{"formula": "amorphous lanthanum hafnium silicon oxynitride (La0.46Hf0.38Si0.16O1.615N0.103)", "xc": "r2SCAN with HSE06's shift", "remark": "a learned potential made the glass", "calculated Tauc gap [eV]": 4.711, "refractive index at 633 nm": 2.017}
{"formula": "amorphous HfZrTiOx (Hf:Zr:Ti = 47:31:22)", "xc": "r2SCAN with HSE06's shift", "remark": "a learned potential made the glass", "calculated Tauc gap [eV]": 4.356, "refractive index at 633 nm": 2.194}
{"formula": "amorphous Ti55Ge37Al8 oxide", "xc": "r2SCAN with HSE06's shift", "remark": "a learned potential made the glass", "calculated Tauc gap [eV]": 4.239, "refractive index at 633 nm": 2.058}
{"formula": "amorphous Si0.76Al0.24Ox", "xc": "r2SCAN with HSE06's shift", "remark": "a learned potential made the glass", "calculated Tauc gap [eV]": 6.704, "refractive index at 633 nm": 1.479}